Calculated properties

* amorphous InGaZnO4, reaction Zn-O + H2O → Zn-OH + H-O of one molecule with one Zn-O bond, at one 1.97 Å bond picked for a low transition state, with the attacked Zn bonded to 4 O, and the leaving O to 2 Zn and 2 In at angles of 84°, 113° and 166° to the bond: r²SCAN on r²SCAN+rVV10 geometries (remark: the same calculation in r2SCAN+rVV10 missed its lab check on reaction energies; a learned potential made the glass; other bonds change too; the search is unsure in glasses with a metal; the attacked bond doesn't fully break) reaction energy (from the free gas and the empty glass, negative if favourable) -0.20 eV
* the gas-phase dissociative electron attachment e⁻ + P(NH2) → P⁻ + NH2: PBE0-D3(BJ)//ωB97X-D3(BJ) (remark: not checked against measurements; a ground state's spin is unsure) thermochemical threshold energy at 0 K 2.42 eV
* amorphous In2O3, O atom (neighbours In at 2.07 Å (which has 6 O), In at 2.10 Å (6 O), In at 2.17 Å (6 O)), defect-free, quenched sample 4, 1 eV broadening, energy scale calibrated to ZnO's measured peak: LAK with a full core hole on r²SCAN geometries (remark: not checked against measurements; a learned potential made the glass) peak cross-section of the O K-edge absorption (1st of 3 peaks) 0.82 Mb, peak cross-section of the O K-edge absorption (2nd of 3 peaks) 0.89 Mb, peak cross-section of the O K-edge absorption (3rd of 3 peaks) 0.30 Mb
* gas-phase dissociation GeH2Me → GeHMe + H: B2GP-PLYP-D3(BJ)//ωB97X-D3(BJ) (remark: not checked against measurements) bond dissociation energy at 0 K 2.34 eV
* baddeleyite-type HfO₂, substitutional niobium impurity at the hafnium site (Nb_{Hf}), charge -1, spin 1, about C1 symmetry, nucleus: O with 2 Hf at 1.99 to 2.07 Å and 1 Nb at 2.13 Å, 2.13 Å from the atom with the most spin: DD-PBE0 on HSE06 geometries isotropic ¹⁷O hyperfine coupling a 2.93 MHz, axial ¹⁷O hyperfine coupling b (A∥ = a + 2b) -1.75 MHz, quadrupole coupling eQVzz/h of ¹⁷O -1.38 MHz, net spin on the atom (in its Voronoi cell) 0.075 electrons
* chlorine-covered silicon (001)-2×1 surface containing rebonded SB steps, reaction GeH2(g) + Cl* → GeH2Cl* (insertion in a surface bond) at a surface Si atom that is rebonded to a step, 4.73 nm² supercell: transition-state theory on r²SCAN+rVV10 (remark: not checked against measurements) log10 of the rate of crossing the barrier in s⁻¹ (from the gas at 1 Torr, per free site, 400 °C) 1.9, log10 of the rate of crossing the barrier in s⁻¹ (from the gas at 1 Torr, per free site, 600 °C) 2.0, log10 of the rate of crossing the barrier in s⁻¹ (from the gas at 1 Torr, per free site, 800 °C) 2.1, log10 of the rate of crossing the barrier in s⁻¹ (from the gas at 1 Torr, per free site, 1000 °C) 2.2, log10 of the rate constant of crossing the barrier in s⁻¹ (from the adsorbed state, 400 °C) 4.4, log10 of the rate constant of crossing the barrier in s⁻¹ (from the adsorbed state, 600 °C) 6.4
* the gas-phase dissociative electron attachment e⁻ + C2Cl4 → CCl2CCl⁻ + Cl, parent molecule: tetrachloroethylene: r²SCAN-D4//ωB97X-D3(BJ) (remark: not checked against measurements) thermochemical threshold energy at 0 K 1.24 eV
* OH- and H-passivated Ge(100)-2×1 (one of each per dimer, OH lining one side of the row and H the other), Si atom (in SiH3; bonded to 3 H, and to O of the surface) of the adsorbed product of the step O-H* + SiH3(NiPr2) → O-SiH3* + HNiPr2, 0.78 nm⁻² coverage: PBEsol ΔSCF on r²SCAN+rVV10 geometries (remark: not checked against measurements; the product may have lower forms) core-level Si 2p3/2 binding-energy shift (relative to Si bonded to 3 H and N in gaseous SiH3(NiPr2)) -0.84 eV
* clean Mo(110), reaction acetone → C3H5O* + H* (by C-H scission), surface cell area 1.12 nm²: r²SCAN+rVV10 Bader charge of the reacting C atom at the transition state -0.15 e, Bader charge of the reacting H atom at the transition state -0.22 e
* N_O+H near the a-SiO₂/a-InGaZnO₄ interface (model 2), 1.5 Å from interface 1 on the amorphous InGaZnO₄ side: HSE06 hybrid DFT (remark: one site in one model; an unsure charge correction; the passivant doesn't stay bonded at the defect; includes a wider rearrangement of the stack; its depth differs with its charge; not checked against measurements) binding energy (positive if bound) relative to a free H atom (charge +3 before and after) 4.88 eV
* gaseous PhCHO, name: benzaldehyde: ωB97M-V without VV10//ωB97X-D3(BJ) dipole moment 3.31 D, mean static electronic polarizability 12.8 Å³
* CH₂OH_ads → CHOH_ads + H_ads on silicon-terminated TaSi₂(101̄2): rev-vdW-DF2 (remark: not checked against measurements; the surface itself rearranges) reaction energy (each species adsorbed separately) 0.41 eV